[DFT-r2SCAN] Rb2NbCl4Br2 [I4/mmm]: volume = 30 Å³/atom